DFT results

- CrSe4TiV (Cm, no. 8), temp. 300 K: r2SCAN κ_ph ∥ a 5.1 W/(m K), κ_L,b 7.1 W/(m K), LTC along the c-axis 5.7 W/(m K)
- AlScSe5Sr2 (Cmc21, no. 36): r²SCAN+rVV10 and r²SCAN maximum squared thickness-shear coupling factor 0.6 %, maximum e_31,f 0.29 C m⁻², (e_31,f²/ε)_max 0.68 GPa
- Sr3Cu2Fe2O5S2 (I4/mmm): r2SCAN rms displacement of O along c at 298 K 0.108 angstrom, 298 K rms displacement ⟨u_⊥c²⟩^(1/2) of oxygen atoms 0.090 angstrom, rms displacement of S along c at 298 K 0.095 angstrom, 298 K rms displacement ⟨u_⊥c²⟩^(1/2) of sulfur atoms 0.086 angstrom
- lanthanum orthoantimonate (P21/c, no. 14), electrons in the conduction band: r²SCAN+SOC Seebeck coefficient (1e+18 cm⁻³ doping, 900 K) -560 μV/K, Seebeck coefficient (1e+19 cm⁻³ doping, 900 K) -363 μV/K, Seebeck coefficient (1e+20 cm⁻³ doping, 900 K) -177 μV/K, Seebeck coefficient (1e+21 cm⁻³ doping, 900 K) -49 μV/K
- CaNiO8Pt3 (R-3m, no. 166), temp. 600 K: r²SCAN+U frequency below which phonons contribute 50% of κ_L in 100 nm grains 83 1/cm, frequency below which phonons contribute 90% of κ_L in 100 nm grains 228 1/cm
- O2Sc2Te (I4/mmm, no. 139), valence-band holes: r²SCAN+SOC (remark: The undoped crystal's own electrons and holes change the coefficient by 10 μV/K or more up to 10¹⁹ per cm³ at 600 K and up to 10²⁰ at 900 K, and the second set's often at heavier doping and lower temperature too. Those values hang on the gap, and on giving electrons and holes the same relaxation time. r2SCAN usually makes a gap too narrow. HSE06 gives these bands a gap of 0.55 eV) Seebeck coefficient (1e+18 cm⁻³ doping, 900 K) 212 μV/K, Seebeck coefficient (1e+19 cm⁻³ doping, 900 K) 227 μV/K, Seebeck coefficient (1e+20 cm⁻³ doping, 900 K) 269 μV/K, Seebeck coefficient (1e+21 cm⁻³ doping, 900 K) 124 μV/K
- O8PtRbS2 (P-1, no. 2), temp. 600 K: r2SCAN lattice thermal conductivity κ_L 0.91 W/(m K), κ_lat without phonon-isotope scattering 0.91 W/(m K), phonon thermal conductivity κ_ph in grains of size 100 nm 0.87 W/(m K), lattice thermal diffusivity 0.37 mm²/s, constant-volume heat capacity 2.42 MJ/(m³ K), specific-heat-weighted anharmonic phonon linewidth in percent of frequency 7.9
- HfPtRuZn (F-43m, no. 216): PBEsol+SOC λ 0.06, relative contribution of the three lowest phonon branches to λ 51 %, superconducting T_c 0.00 K, T_c (anisotropic) 0.00 K, phonon-enhanced Sommerfeld coefficient 0.92 mJ/(K² mol of formula units), DOS at E_F summed over both spin channels 0.09 per eV per atom
- MnO6PdTe (P-31c, no. 163), temp. 600 K: r²SCAN+U frequency below which phonons contribute 50% of κ_L in 100 nm grains 98 1/cm, frequency below which phonons contribute 90% of κ_L in 100 nm grains 226 1/cm
- PbTaF7 (P21/m): r2SCAN r.m.s. amplitude of vibration of fluorine parallel to the a axis at 298 K 0.135 angstrom, root mean square displacement (RMSD) of F along the crystallographic b axis at 298 K 0.151 angstrom, rms displacement of F along c at 298 K 0.148 angstrom
- AsPdY (Pnma, no. 62): r2SCAN (remark: without LO-TO splitting) highest phonon wavenumber at q = 0 (without LO–TO splitting) 215 1/cm
- K2O2Sn (P212121, no. 19): r2SCAN (remark: signs depend on the cell's orientation) electronic term of the EO tensor element r63 0.66 pm/V, electronic term of the EO tensor element r52 0.70 pm/V, electronic term of the EO tensor element r41 0.68 pm/V
- AlB2-type tantalum diboride: r2SCAN tantalum phonon band centre 138 1/cm, boron phonon band centre 619 1/cm
- δ-yttrium pyrosilicate (Pnma, no. 62): r2SCAN static k value 9.7
- gadolinium chloride (P63/m, no. 176): r²SCAN and HSE06 static k value 9.2
- AgAlCd2Se4 (I-42m, no. 121), valence-band holes: HSE06+SOC peak relaxation-time-normalized power factor at 300 K 16 ×10¹⁰ W/(m K² s), peak relaxation-time-normalized power factor at 600 K 35 ×10¹⁰ W/(m K² s), peak relaxation-time-normalized power factor at 900 K 47 ×10¹⁰ W/(m K² s)